Calculations on the initial uptake of HfCl4 after the inhibitor (dimethylamino)trimethylsilane (100 Pa; a layer with a one-molecule gap in each cell wherever it stays) on bare Cu(111) versus hydroxylated monoclinic ZrO2(-111), with 4.5 bridging OH per nm² (precursor at 10 Pa) with transition-state theory on rev-vdW-DF2//r²SCAN+rVV10 (no better than guessing on published processes) (remark: this method missed its lab check on sticking probabilities; first steps on ideal surfaces, not a film's selectivity; the limits are for a further step that takes 1 s or no time; this approach missed its lab check on selectivity) yield a lower estimate of log10 of the relative uptake rate, Cu(111) vs. ZrO$_2$, at T = 150 °C of -8.8 and an upper limit of log10 of the uptake rate on Cu(111) over that on ZrO$_2$ at 150 °C of 0.0.